First-principles data

With HISS, we obtain for Ba2Ir2S3O (Pm) (remark: doubtful: it includes the strain energy of another functional's geometry) a mixing energy relative to BaIrO$_{2}$ and BaIrS$_{2}$ in the Cmcm structure of 77.02 meV/atom.

With mBEEF, we obtain for BaIrSO (P21/m) (remark: doubtful: it includes the strain energy of another functional's geometry) a mixing energy relative to BaIrO$_{2}$ and BaIrS$_{2}$ in the Cmcm structure of 65.35 meV/atom.

Calculations on Ba2Ir2SO3 (Pm) with r2SCAN (remark: doubtful: the cell and its end members may not have kept one structure) yield a mixing energy relative to BaIrO$_{2}$ and BaIrS$_{2}$ in the Cmcm structure of 79.72 meV/atom.